Simulation summary

Formula	Symmetry	Case	Functional	Remark	Result
CuSO3	#12	-	SCAN+rVV10	-	largest spin moment on one atom 0.620 μB
NiPt2Co4Fe3	#99	neutral Ni monovacancy, 40-atom cell, from the pure elements	DFT-PBEsol	-	defect formation energy 1.21 eV
ordered Ga0.5Al0.5P (001) surface	#10	19.4 Å film	DFT-PBEsol	-	surface energy 0.41 J/m2
GaZnNb (100) surface	#129	5.5 Å film	PET-OMAD-S (machine-learned potential)	-	surface energy 1.94 J/m2
In2Mg6N (111) surface	#225	10.2 Å film	DFT-HSE06	doubtful: it includes the strain energy of another functional's geometry	surface energy 0.59 J/m2
Cs4KH5	-	(11-20) film, about 9 Å thick (on the ordered crystal's own axes), with Rb for the outermost Cs	DFT-PBEsol	-	ionization energy 3.27 eV
ordered In2.5Al0.5N2As	#156	substitutional Pb on the In site (site 1 of 5), 1 in 15	MS0	-	density of states within about 0.4 eV of the Fermi level 0.144 states/eV per atom
LiLaCd4	#51	-	PET-OMAD-S (machine-learned potential)	-	energy of formation -0.20 eV/atom